Computed values

Task: estimate the DFT (PBE) result for rutile-type iron(II) fluoride (+1% strain applied along the [001] axis) (remark: doubtful).
Answer: lowest zone-center optical phonon frequency (negative if imaginary) 83.67 cm⁻¹

Q: What does DFT (PBEsol) give for SnSi₇ (P-43m) (+0.5% strain applied along the [110] axis)?
A: The lowest zone-center optical phonon frequency (negative if imaginary) is 89.61 cm⁻¹.

Task: estimate the SevenNet-l3i5 (machine-learned potential) result for Ba₂TiNbO₆ (P4/mmm).
Answer: lowest zone-center optical phonon frequency (negative if imaginary) -85.57 cm⁻¹

Task: estimate the DFT (PBE) result for GeSnSTe (P4/mmm).
Answer: lowest zone-center optical phonon frequency (negative if imaginary) -159.6 cm⁻¹

Task: estimate the DFT (PBEsol) result for In₅GaBi₆ (P-4m2).
Answer: lowest zone-center optical phonon frequency (negative if imaginary) 23.67 cm⁻¹

Task: estimate the DFT (PBEsol) result for Sr₂GaTaO₆ (strontium gallium tantalate) (I4/m) (-2% strain applied along the [001] axis).
Answer: lowest zone-center optical phonon frequency (negative if imaginary) -68.15 cm⁻¹, one-third of the trace of the high-frequency dielectric tensor 4.548, directionally averaged long-wavelength refractive index 2.132 and birefringence (ne − no) 0.008

Q: What does PET-MAD-S 1.6 (machine-learned potential) give for Rb₂AuGaH₆ (Fm-3m)?
A: The lowest zone-center optical phonon frequency (negative if imaginary) is -892.3 cm⁻¹.

Q: What does PET-OMat-S (machine-learned potential) give for GaAlAsSb (R3m)?
A: The lowest zone-center optical phonon frequency (negative if imaginary) is 51.19 cm⁻¹.

Q: What does MACE-MPA-0 (machine-learned potential) give for alpha-iron disilicide?
A: The lowest zone-center optical phonon frequency (negative if imaginary) is 228.8 cm⁻¹.

Task: estimate the DFT (PBEsol) result for a sheet of Mo2Te3S (+1.2% biaxial strain in its plane).
Answer: lowest zone-center optical phonon frequency (negative if imaginary) 85.51 cm⁻¹

Q: What does rev-vdW-DF2 give for WGeO₄ (P4/mmm)?
A: The lowest zone-center optical phonon frequency (negative if imaginary) is 82.17 cm⁻¹.

Q: What does SevenNet-0 (machine-learned potential) give for LaLuCO (R3m) (-3% strain applied along the [0001] axis)?
A: The lowest zone-center optical phonon frequency (negative if imaginary) is 79.04 cm⁻¹.

Q: What does r2SCAN meta-GGA give for SnSiGe₂ (P3m1) (biaxial ε∥ = +3%, (0001) plane)?
A: The lowest zone-center optical phonon frequency (negative if imaginary) is 55.14 cm⁻¹.

Q: What does MACE-MPA-0 (machine-learned potential) give for Pb2SiC (R3m) (remark: doubtful: it relaxed to a cell whose proportions differ from the given one's by over 8%)?
A: The lowest zone-center optical phonon frequency (negative if imaginary) is 40.47 cm⁻¹.

Task: estimate the DFT (PBE) result for ZrRu₃C (Pm-3m).
Answer: lowest zone-center optical phonon frequency (negative if imaginary) 158.7 cm⁻¹

Q: What does Stillinger-Weber (force field) give for Hg₂ZnS₃ (I-4m2)?
A: The lowest zone-center optical phonon frequency (negative if imaginary) is 57.13 cm⁻¹.

Q: What does SevenNet-l3i5 (machine-learned potential) give for InGaN₂ (P-4m2) (+3% strain applied along the [001] axis)?
A: The lowest zone-center optical phonon frequency (negative if imaginary) is 142.7 cm⁻¹.

Q: What does r2SCAN meta-GGA give for LaBi₂O₄Cl (P4/mmm) (shear strain of +1.5% between the [110] and [001] directions)?
A: The lowest zone-center optical phonon frequency (negative if imaginary) is 51.79 cm⁻¹.

Q: What does DFT (PBEsol) give for GaAlNP (P3m1)?
A: The lowest zone-center optical phonon frequency (negative if imaginary) is 108.7 cm⁻¹.

Task: estimate the PET-MAD-S 1.6 (machine-learned potential) result for Ta₄NbC₅ (R-3m).
Answer: lowest zone-center optical phonon frequency (negative if imaginary) 74.61 cm⁻¹

Task: estimate the MACE-MPA-0 (machine-learned potential) result for a sheet of Sb₂Se₂Te (-1.5% in-plane biaxial strain).
Answer: lowest zone-center optical phonon frequency (negative if imaginary) 46.87 cm⁻¹

Q: What does PET-OMat-S (machine-learned potential) give for high-temperature cubic Ni₃Sn?
A: The lowest zone-center optical phonon frequency (negative if imaginary) is 160.6 cm⁻¹.

Task: estimate the DFT (PBE) result for GeSiC₂ (R3m).
Answer: lowest zone-center optical phonon frequency (negative if imaginary) 168.4 cm⁻¹

Q: What does PET-OMat-S (machine-learned potential) give for Mg₂YVO₆ (Cc)?
A: The lowest zone-center optical phonon frequency (negative if imaginary) is 17.10 cm⁻¹.